{"formula": "Ba3HfSn2O9", "sg": "P-3m1", "xc": "HISS", "theoretical widest gap near the Fermi level [eV]": 5.712, "theoretical gap between filled and empty levels [eV]": 5.712}
{"formula": "PbGe2Br6", "case": "two-dimensional (2D) nanosheet", "xc": "HISS", "theoretical widest gap near the Fermi level [eV]": 3.478, "theoretical gap between filled and empty levels [eV]": 3.478}